Simulation summary

[r2SCAN] Ba₂TaSnO₆ [P4/mmm], uniaxial strain ε = +0.75% along [110]: unit cell dimension a = 4.163 angstrom, lattice parameter c = 8.404 angstrom, theoretical density = 7.644 g/cm^3, ⟨dNN⟩ = 2.214 angstrom, minimum first-shell coordination distance d_min of Sn = 2.081 angstrom, longest Sn–X distance (X = first-shell neighbor) = 2.247 angstrom